compound  symmetry  theory  resistivity ρ at 300 K [μΩ·cm]  measured
Zr2MoCu  Fm-3m  r2SCAN meta-GGA  19.7  -
Nb2InB2  Cmmm  DFT (PBEsol)  28.4  -
MAX-phase Ti$_{2}$AlN  -  DFT (PBEsol)  18.0  resistivity 34.3 μΩ cm (300 K, residual resistivity ratio 2.8)
orthorhombic Ca$_{2}$GaSn intermetallic  Amm2, orthorhombic  r2SCAN meta-GGA  37.9  -